Q: What does GAM give for hexagonal CuF3 in P6322 (remark: without LO-TO splitting)?
A: The top zone-centre optical mode is 462 cm-1.